## tetragonal B₂NP [I4̄2d]
GFN1-xTB (tight binding) results
volume: 8.7 Å³ per atom